initially clean Ni(100) after adsorption of 4.2 N atoms per nm², surface area of 0.96 nm² per cell by r2SCAN+rVV10 (remark: from a provisional projection; its electronic state is in doubt) → avg. ICOHP (Ni–Ni back bonds, intact), before modification, surface Ni binding 1 added N -1.15 eV, final-state average ICOHP of the unbroken back bonds to Ni of surface Ni atoms having 1 added N neighbours -0.98 eV
NiAl(110) surface carrying 17.3 adsorbed sulfur atoms per nm², with no adsorbates beforehand, surface area of 0.92 nm² per cell by r2SCAN+rVV10 (remark: a rebuilt layer, which a real surface needn't reach; from a provisional projection; r2SCAN+rVV10's magnetism here may be an artefact) → back-bond strength as mean ICOHP before modification, Al–Ni bonds that stay intact at surface Al bonding to 1 added S -1.32 eV, average Al-Ni back-bond ICOHP after surface modification (unbroken bonds, surface Al with 1 added S) -1.28 eV
otherwise bare NiSi(010) slab (Pnma, with b the smallest lattice parameter) carrying 14.2 F adatoms per nm², surface area of 1.13 nm² per cell by r2SCAN+rVV10 (remark: a rebuilt layer, which a real surface needn't reach; from a provisional projection; the starting surface has a lower form) → average ICOHP of the intact Si–Ni back bonds before surface modification (lifted surface Si bonded to 3 added F) -1.19 eV, avg. intact Si-Ni back-bond ICOHP (after modification, lifted surface Si bonded to 3 added F) -3.44 eV